| Crystal | Case | Method | Remark | E(+1/0) − Ev, 1L-WS2 [eV] | ε(+1/0) below the CBM of monolayer WS2 [eV] | +1/0 CTL referenced to the VBM of amorphous HfO2 [eV] | Separation between the amorphous HfO2 conduction-band edge and the +1/0 trap level, EC − Et [eV] |
|---|---|---|---|---|---|---|---|
| interstitial H atom close to the interface of amorphous HfO2 with single-layer WS2 | 4.3 Å into the amorphous HfO2 from interface 1, bonded to 1 Hf + 1 O at charge +1, bonded to 2 Hf at charge -1 | HSE06+D3(BJ) | one site in one model; one charge is only metastable; this method missed its lab check | 4.37 | -2.30 | 5.66 | -0.10 |